Simulation summary

crystal	space group	method	result	experiment
CaScCF	R-3m, rhombohedral	r²SCAN	density 3.15 g/cm³; energy above competing phases 116 meV/atom; cohesive energy 5.44 eV/atom	-
SrCo<sub>2</sub>GeO<sub>6</sub>	Cmcm, orthorhombic	r2SCAN+U	density 5.11 g/cm³; energy above competing phases -12 meV/atom	-
Fe<sub>21</sub>Al<sub>2</sub>B<sub>6</sub>	Fm-3m, cubic	r²SCAN	density 7.05 g/cm³; energy above competing phases 44 meV/atom; cohesive energy 5.07 eV/atom; states at Fermi level 0.60 per eV per atom	-
Ra5Pb2Po2Te2	R-3m	r²SCAN	density 7.13 g/cm³; energy above competing phases 31 meV/atom; cohesive energy 3.48 eV/atom; states at Fermi level 0.04 per eV per atom	-
SrVO3F	P-62c	r2SCAN+rVV10	density 4.05 g/cm³; energy above competing phases 13 meV/atom; cohesive energy 5.93 eV/atom	-
Sc<sub>4</sub>FeGa<sub>12</sub>	Im-3m, cubic	r²SCAN	density 6.27 g/cm³; energy above competing phases 15 meV/atom; cohesive energy 3.70 eV/atom; states at Fermi level 0.31 per eV per atom	-
LaMn<sub>3</sub>AlN<sub>4</sub>	I4<sub>1</sub>/a, tetragonal	r²SCAN	density 5.85 g/cm³; energy above competing phases 47 meV/atom; cohesive energy 5.03 eV/atom	-
LaNbSn2	Pmma	r²SCAN	density 7.13 g/cm³; energy above competing phases 66 meV/atom; cohesive energy 4.76 eV/atom; states at Fermi level 0.54 per eV per atom	-
rock-salt ThC	Fm-3m, cubic	r²SCAN	density 10.49 g/cm³; energy above competing phases -3 meV/atom; cohesive energy 7.18 eV/atom; states at Fermi level 0.39 per eV per atom	density = 10.64 g/cm³ (X-ray density), cohesive energy = 7.35 eV per atom (cubic, atomization energy from thermochemical data at 298 K)
BaIn2Ge2As2	R3m	r2SCAN+rVV10	density 5.64 g/cm³; energy above competing phases 97 meV/atom; cohesive energy 3.59 eV/atom; states at Fermi level 0.02 per eV per atom	-
Fe<sub>9</sub>Si<sub>3</sub>O<sub>16</sub>	R3m, rhombohedral	r²SCAN	density 5.03 g/cm³; energy above competing phases 62 meV/atom; cohesive energy 5.56 eV/atom	-
Ti<sub>2</sub>NbO<sub>5</sub>	Pc, monoclinic	r2SCAN+U	density 5.09 g/cm³; energy above competing phases 30 meV/atom	-
TiFeCoSi	F-43m, cubic	r²SCAN	density 6.83 g/cm³; energy above competing phases 37 meV/atom; cohesive energy 5.25 eV/atom; states at Fermi level 0.26 per eV per atom	-
Ti<sub>4</sub>RuGe	P3m1, trigonal	r²SCAN	density 6.55 g/cm³; energy above competing phases 194 meV/atom; cohesive energy 5.25 eV/atom; states at Fermi level 0.76 per eV per atom	-
LaNiPdCu	Pmma, orthorhombic	r2SCAN+rVV10	density 8.88 g/cm³; cohesive energy 4.87 eV/atom; states at Fermi level 0.418 per eV per atom	-
Zr<sub>2</sub>Ge	Fddd, orthorhombic	r²SCAN	density 7.02 g/cm³; cohesive energy 5.87 eV/atom; states at Fermi level 0.428 per eV per atom	-
Co6RhPt	Fm-3m	r²SCAN	density 11.22 g/cm³; cohesive energy 4.97 eV/atom; states at Fermi level 0.687 per eV per atom	-
HfMnZn<sub>2</sub>	P-6m2, hexagonal	r²SCAN	density 9.52 g/cm³; energy above competing phases -3 meV/atom; cohesive energy 3.36 eV/atom; states at Fermi level 0.42 per eV per atom	-
ScAlP<sub>2</sub>	P3m1, trigonal	r2SCAN+rVV10	density 2.84 g/cm³; energy above competing phases 27 meV/atom; cohesive energy 4.95 eV/atom; states at Fermi level 0.09 per eV per atom	-
Cu<sub>2</sub>RhO<sub>2</sub>F	P2<sub>1</sub>/m, monoclinic	r²SCAN	density 6.34 g/cm³; energy above competing phases 54 meV/atom; cohesive energy 4.24 eV/atom	-
GdSc<sub>3</sub>O<sub>6</sub>	P2<sub>1</sub>/c, monoclinic	r²SCAN	density 5.23 g/cm³; energy above competing phases 29 meV/atom; cohesive energy 7.11 eV/atom	-
CuAl<sub>2</sub>PN<sub>4</sub>	Pmn2<sub>1</sub>, orthorhombic	r²SCAN	density 4.23 g/cm³; energy above competing phases -43 meV/atom; cohesive energy 5.20 eV/atom	-
MnSnS<sub>2</sub>	Pmn2<sub>1</sub>, orthorhombic	r2SCAN+rVV10	density 4.25 g/cm³; energy above competing phases 22 meV/atom; cohesive energy 4.06 eV/atom	-
LaPdSb	F-43m, cubic	r²SCAN	density 7.65 g/cm³; energy above competing phases 23 meV/atom; cohesive energy 4.77 eV/atom	-
Sr<sub>2</sub>FeH<sub>6</sub>	Fm-3m, cubic	r²SCAN	density 3.88 g/cm³; energy above competing phases -140 meV/atom; cohesive energy 3.05 eV/atom	-
Co<sub>2</sub>BPSe<sub>6</sub>	R3, rhombohedral	r2SCAN+rVV10	density 5.57 g/cm³; energy above competing phases -13 meV/atom; cohesive energy 3.93 eV/atom	-
Ru2P2S	P21	r2SCAN+rVV10	density 6.81 g/cm³; energy above competing phases 65 meV/atom; cohesive energy 5.38 eV/atom; states at Fermi level 0.13 per eV per atom	-
LaTh<sub>2</sub>Sb<sub>3</sub>Te	Cc, monoclinic	r2SCAN+rVV10	density 8.47 g/cm³; energy above competing phases 34 meV/atom; cohesive energy 5.25 eV/atom	-
YBiS<sub>3</sub>	C2/m, monoclinic	r²SCAN	density 4.81 g/cm³; cohesive energy 4.44 eV/atom	-
PdTe2	R-3m	r²SCAN	density 7.27 g/cm³; energy above competing phases 46 meV/atom; cohesive energy 3.17 eV/atom; states at Fermi level 0.38 per eV per atom	PdTe2 (CdI2 type, P-3m1): density = 8.29 g/cm³ (polycrystal)
CaSO<sub>4</sub>	R3m, rhombohedral	r²SCAN	density 2.19 g/cm³; energy above competing phases 214 meV/atom; cohesive energy 4.91 eV/atom	CaSO4 (Cmcm): cohesive energy = 2887.8 kJ/mol (298 K, standard enthalpy of atomisation); CaSO4 (anhydrite, Cmcm): density = 2.98 g/cm³ (specific gravity)
La2BiNiO6	P-1	r2SCAN+U+rVV10	density 7.67 g/cm³	-